DFT results

Q: What does HSE06@PBE give for orthorhombic SrHgPBr in Pmm2 (+2% uniaxial strain along [010], other dimensions held)?
A: The theoretical smallest valence-to-conduction band gap at the same k-point is 1.473 eV.

Q: What does DFT (PBEsol) give for Ca2TiSiO6 in P4/mmm (-0.5% uniaxial strain along [110]) (remark: doubtful)?
A: The directionally averaged hole effective mass (harmonic mean) is 1.056 m_0.

Q: What does DFT (PBEsol) give for trigonal Ga6PN5 in P31m (+1% biaxial strain in the (0001) plane) (remark: doubtful)?
A: The relative permittivity ε_r (electronic contribution, averaged over directions) is 7.175.

Q: What does HSE06 hybrid DFT give for rhombohedral tetraaluminium tricarbide (+1.5% biaxial strain in the (0001) plane)?
A: The theoretical smallest valence-to-conduction band gap at the same k-point is 2.846 eV.